{"compound": "monoclinic Y3Cu2Ga9", "space_group": "C2/m", "system": "gallium-site tin (Sn_Ga) (6-fold site), substituted fraction x = 1/18", "method": "r2SCAN meta-GGA", "mean density of states in a window of roughly ±0.4 eV centred on E_F [states/eV per atom]": 0.291}
{"compound": "EuCuSb", "space_group": "P63/mmc", "system": "Pb substituting for Sb, 1 in 8", "method": "PBEsol+SOC", "remark": "doubtful", "mean density of states in a window of roughly ±0.4 eV centred on E_F [states/eV per atom]": 2.014}
{"compound": "orthorhombic Ru3CuAl6", "space_group": "Amm2", "system": "neutral missing aluminum atom (v_Al) (site 2 of 6), 30 atoms/cell", "method": "r²SCAN+rVV10", "mean density of states in a window of roughly ±0.4 eV centred on E_F [states/eV per atom]": 0.334}
{"compound": "Zr4NbNi5Sn5", "space_group": "R3m", "method": "HSE06 hybrid DFT", "mean density of states in a window of roughly ±0.4 eV centred on E_F [states/eV per atom]": 0.209}